Simulation summary

Calculations on FeOCl-type ClNZr with r2SCAN+rVV10 yield a bulk modulus divided by modulus of rigidity of 1.36, a longitudinal sound velocity of 4.72 km s⁻¹, a shear-wave speed c$_s$ of 2.88 km s⁻¹, an average acoustic velocity of 3.18 km s⁻¹, a Debye temp. of 351 K and a theoretical minimum κ$_L$ of 0.80 W m⁻¹ K⁻¹.
With r2SCAN+rVV10, we obtain for C$_4$H$_5$IN$_4$O$_2$ in P$\bar{1}$ a bulk modulus divided by modulus of rigidity of 2.06, a longitudinal sound velocity of 3.18 km s⁻¹, a shear-wave speed c$_s$ of 1.72 km s⁻¹, an average acoustic velocity of 1.92 km s⁻¹, a Debye temp. of 254 K and a theoretical minimum κ$_L$ of 0.73 W m⁻¹ K⁻¹.